{"formula": "PtSbTe (001)", "sg": "P213", "case": "13.1 Å slab", "xc": "rev-vdW-DF2", "DOS near E_F (about ±0.2 eV) [states/eV per atom]": 0.365}